First-principles data

## FeB, (010) film, about 7 Å thick, with Mn for the outermost Fe
WC results
magnetic moment: 0.84 μB/atom

## Fe<sub>2</sub>Co<sub>3</sub>Ni<sub>3</sub> (Pmmm, no. 47)
PBEsol results
magnetic moment: 1.52 μB/atom

## PtNiZn<sub>2</sub>, (110)-oriented film, thickness ≈ 9 Å, indexed as {101} in the underlying tetragonal cell, Co substituted for the outermost Ni
PBEsol results
magnetic moment: 0.15 μB/atom

## Li<sub>2</sub>VCoP<sub>2</sub> (P-4m2, no. 115)
revPBE results
magnetic moment: 0.16 μB/atom

## Ti<sub>2</sub>AlGaO<sub>6</sub> (R3, no. 146)
RPBE results
magnetic moment: 0.20 μB/atom

## rutile VO<sub>2</sub> (100), film thickness 4.5 Å
vdW-DF2 results
magnetic moment: 0.33 μB/atom

## L11 NiCu (R-3m), (11-20) surface, 8.6 Å film
PBEsol results
remark: doubtful
magnetic moment: 0.14 μB/atom

## brezinaite (Cr<sub>3</sub>S<sub>4</sub>), (001) face, film thickness 5.4 Å
PBE results
magnetic moment: 0.68 μB/atom